Task: estimate the DFT (r2SCAN) result for ScAl2N3 in I-4m2, #119 (under uniaxial strain of -1.5% in the [100] direction).
Answer: c-axis lattice parameter 13.83 angstrom, volumetric mass density 3.359 g/cm³, avg. NN distance rNN 1.935 angstrom, min. N–1NN distance 1.904 angstrom, largest N–ligand distance in the first coordination shell 2.074 angstrom and average strain perpendicular to the loading direction 0.383 %